DFT results

Compound	Case	Method	Remark	Result
an adatom of Ru on free-standing monolayer 2H-MoTe2	-	hybrid DFT (HSE06)	the same atoms are lower as another defect; such sites, shapes and spins missed their lab check	total magnetic moment (spin only) in charge state +1 3 μB; d(Ru–Te) to the nearest neighbour at q = +1 2.61 angstrom; h_Ru above the outer atomic plane (q = +1) 1.50 angstrom; q$_{Bader}$(Ru), charge state +1 0.21 e; total magnetic moment (spin only) in charge state 0 2 μB; d(Ru–Te) to the nearest neighbour at q = 0 2.51 angstrom
AlCl3 adsorbed on the Mo(321) surface	-	rev-vdW-DF2	some starts fell apart, so it may be short-lived	ΔZPE of adsorption 0.01 eV; net Bader charge of the adsorbate -0.59 e; adsorption-induced work function change at a coverage of one adsorbate per 1.11 nm² 0.09 eV; highest unscaled harmonic adsorbate frequency ω$_{max}$ 381 cm⁻¹
O-site vacancy in amorphous quaternary In–Ga–Zn–O, In:Ga:Zn = 3:2:1	E$_F$ = E$_{CBM}$, μ = ½E(O$_2$)	DD-PBE0	a learned potential made the glass; not checked against measurements; some of its traps are shallow in r2SCAN, and may ionise in a larger cell	site-to-site standard deviation of the formation energy in charge state 0 0.40 eV
gas-phase dissociation MoCl4(NMe2) → MoCl3(NMe2) + Cl	-	PBE0-D3(BJ)//ωB97X-D3(BJ)	not checked against measurements	energy required to break the bond at T = 0 K 2.33 eV
HfO$_2$ on SiO$_2$/Si(001)	mean line of the regular O atoms inside the amorphous SiO2 on the channel's lower face in a stack	r²SCAN ΔSCF on HSE06 geometries	one small model of the interface; includes this model's interface dipole	O 1s BE (vs. Si VBM, calibrated to one measured peak) 532.33 eV
Si(100)-p(2×2) (clean, buckled dimers)	P atom (bonded to 3 H, and to Si of the surface) of intact adsorbed PH3, coverage = 0.85/nm2	PBEsol ΔSCF on r²SCAN+rVV10 geometries	its lab check passed, but had no case like this	P 2p3/2 XPS binding energy referred to the vacuum level of the surface before adsorption and calibrated to a single measured peak 136.75 eV
gas-phase dissociative ionization e⁻ + BMe2(NHMe) → BMe(NHMe)⁺ + CH3 + 2 e⁻	-	B2GP-PLYP-D3(BJ)//ωB97X-D3(BJ)	not checked against measurements	thermochemical reaction threshold ΔE(0 K) 10.12 eV
oxygen vacancy (V_O) close to the interface between amorphous Al$_2$O$_3$ and amorphous SiO$_2$	distance to interface 1 = 0.5 Å, in a-SiO$_2$, nearest neighbors 1 × Al, 1 × Si	TASK	one site in one model; the same calculation in HSE06 missed its lab check	U_eff (q = +1) -0.79 eV